* intermediate in the aqueous oxidation of the Si-Si bond of SiH(OH)-SiH2 in the ring SiH(OH)(SiH2)5 (a cluster model of amorphous silicon) by peracetic acid, 3 further explicit waters, etchant at 1 mol/L, multistep oxidation; at this point: adduct: ωB97M-V/SMD//B3LYP-D4 Si-Si Wiberg bond order (bond to the leaving group) 0.91, q$_{IAO}$(central Si) 0.73 e, intrinsic atomic orbital (IAO) charge of the departing silicon 0.14 e
* first transition state in the aqueous oxidation of the Si-Si bond of SiH(SiH3)(OH)-SiH3 (a cluster model of silicon) by H2O2 with HCl, 3 further explicit waters, etchant at 1 mol/L, its parts already together, multistep oxidation; at this point: Si-O forms and 2 H transfers: ωB97M-V/SMD//B3LYP-D4 Si-Si Wiberg bond order (bond to the leaving group) 0.97, q$_{IAO}$(central Si) 0.60 e, intrinsic atomic orbital (IAO) charge of the departing silicon 0.40 e, Wiberg bond index (WBI) for the incipient Si–O bond 0.42
* second intermediate in the HF$_{2}$⁻-mediated aqueous cleavage of the Si-Si bond of the silicon model cluster SiH(SiH$_{3}$)$_{2}$-SiH$_{3}$, 2 further explicit waters, etchant at 1 mol/L, associative path; at this point: with the bond broken and a new group on the center: ωB97M-V/SMD//B3LYP-D4 Si-Si Wiberg bond order (bond to the leaving group) 0.05, q$_{IAO}$(central Si) 0.67 e, intrinsic atomic orbital (IAO) charge of the departing silicon 0.01 e, Wiberg bond order of the new Si–F bond 0.54
* first intermediate in the aqueous cleavage of the Si-Si bond of SiF3-SiF3 (a cluster model of silicon) by OH⁻, 3 further explicit waters, etchant at 1 mol/L, associative path; at this point: adduct: ωB97M-V/SMD//B3LYP-D4 Si-Si Wiberg bond order (bond to the leaving group) 0.78, q$_{IAO}$(central Si) 1.64 e, intrinsic atomic orbital (IAO) charge of the departing silicon 1.53 e, Wiberg bond order of the new Si–O bond 0.72